silicon, substitutional aluminum atom next to a substitutional boron atom, charge -1, spin 1/2, about C3v symmetry, nucleus: Si with 4 Si at 2.36 to 2.37 Å, 6.11 Å from the atom with the most spin, mean of 3 alike by HSE06 (remark: probably depends on the cell's size; the isotropic part lacks core polarization) → A_iso(²⁹Si) -3.56 MHz, anisotropic part b of the silicon-29 hyperfine interaction (where A∥ = a + 2b) -2.83 MHz